MnAlSi [P4/nmm, #129] was studied in HSE06 hybrid DFT, where its least vertical distance from the electrons' band to the next, near its edge, in HSE06, up to 5 eV equals 0.65 eV.
Within HSE06 hybrid DFT, NaYZn2Te4 [P-3m1, #164] is found to have a least vertical distance from the electrons' band to the next, near its edge, in HSE06, up to 5 eV of 0.85 eV and a limited density-of-states mass of the electrons in HSE06 of 1.08 mₑ.
Ag2MgTe2 [Fdd2, #43] (carriers: both) was studied in HSE06 hybrid DFT, where its least vertical distance from the electrons' band to the next, near its edge, in HSE06, up to 5 eV equals 0.31 eV, its hole mass in HSE06, in the lightest direction equals 0.28 mₑ, its hole mass in HSE06, in the heaviest direction equals 0.71 mₑ, its assured density-of-states mass of the holes in HSE06 equals 0.46 mₑ, its complexity factor of the holes in HSE06 equals 1.0 and its assured complexity factor of the holes in HSE06 equals 1.0.
ScSbS3 [Pnma, #62] (carriers: electrons) was studied in HSE06 hybrid DFT, where its least vertical distance from the electrons' band to the next, near its edge, in HSE06, up to 5 eV equals 0.10 eV and its limited density-of-states mass of the electrons in HSE06 equals 0.71 mₑ.
Within HSE06 hybrid DFT, In2Se3 [P6_3mc, #186] (carriers: both) is found to have a least vertical distance from the electrons' band to the next, near its edge, in HSE06, up to 5 eV of 0.00 eV, a hole mass in HSE06, in the lightest direction of 0.31 mₑ, a hole mass in HSE06, in the heaviest direction of 3.19 mₑ, an assured density-of-states mass of the holes in HSE06 of 3.42 mₑ, a complexity factor of the holes in HSE06 of 9.1 and an assured complexity factor of the holes in HSE06 of 9.1.
SiBAs [Imm2, #44] was studied in HSE06 hybrid DFT, where its least vertical distance from the electrons' band to the next, near its edge, in HSE06, up to 5 eV equals 0.11 eV.
Within HSE06 hybrid DFT, CuZnGePN4 [I-4, #82] is found to have a least vertical distance from the electrons' band to the next, near its edge, in HSE06, up to 5 eV of 0.56 eV.
Within HSE06 hybrid DFT, ordered Ge0.5Si0.5 [Pnma, #62] is found to have a least vertical distance from the electrons' band to the next, near its edge, in HSE06, up to 5 eV of 0.00 eV.
Within HSE06 hybrid DFT, Cd3Te2S [Cc] is found to have a least vertical distance from the electrons' band to the next, near its edge, in HSE06, up to 5 eV of 1.23 eV and a mean mass of the heavier carrier in HSE06 of 0.55 mₑ.
ScSbSe2S [Pnma, #62] (carriers: electrons) was studied in HSE06 hybrid DFT, where its least vertical distance from the electrons' band to the next, near its edge, in HSE06, up to 5 eV equals 0.00 eV.
MoSe2 [P6_3mc, #186] (carriers: electrons) was studied in HSE06 hybrid DFT, where its least vertical distance from the electrons' band to the next, near its edge, in HSE06, up to 5 eV equals 0.02 eV.
Within HSE06 hybrid DFT, ZnSnO2 [Pmn2_1, #31] is found to have a least vertical distance from the electrons' band to the next, near its edge, in HSE06, up to 5 eV of 1.04 eV and a limited density-of-states mass of the electrons in HSE06 of 1.00 mₑ.
Within HSE06 hybrid DFT, CdInPS [R3m, #160] is found to have a least vertical distance from the electrons' band to the next, near its edge, in HSE06, up to 5 eV of 1.20 eV.
ZnGa4P4S [R3m, #160] was studied in HSE06 hybrid DFT, where its least vertical distance from the electrons' band to the next, near its edge, in HSE06, up to 5 eV equals 0.10 eV.
Within HSE06 hybrid DFT, Mg2In2SeS4 [P-3m1, #164] is found to have a least vertical distance from the electrons' band to the next, near its edge, in HSE06, up to 5 eV of 0.72 eV and a limited density-of-states mass of the electrons in HSE06 of 0.21 mₑ.
In2SeS2 [R-3m, #166] was studied in HSE06 hybrid DFT, where its least vertical distance from the electrons' band to the next, near its edge, in HSE06, up to 5 eV equals 2.96 eV and its limited density-of-states mass of the electrons in HSE06 equals 0.57 mₑ.